PBEsol run on CdAs2 (space group I4122), at 0.5 GPa finished: volume strain ε_V = -1.095 %
r2SCAN run on thallium metal (space group P63/mmc), at a pressure of 2 GPa finished: volume strain ε_V = -5.430 %
PBEsol run on Ta2Si (space group I4/mcm), at 16 GPa finished: volume strain ε_V = -6.014 %
PBEsol run on lanthanum yttriate (space group P3m1), at a pressure of 1.5 GPa finished: volume strain ε_V = -1.134 %
PBEsol run on lithium zinc thiophosphate (space group I-4), at a pressure of 4.5 GPa finished: volume strain ε_V = -10.66 %
PBEsol run on AgAlO2 (space group P63/mmc), at 8 GPa finished: volume strain ε_V = -4.238 %
rev-vdW-DF2 run on boron nitride (space group P-6m2), at a pressure of 3 GPa finished: volume strain ε_V = -6.434 %
r2SCAN run on rubidium azide (space group P4/mmm), at a pressure of 8 GPa finished: volume strain ε_V = -19.93 %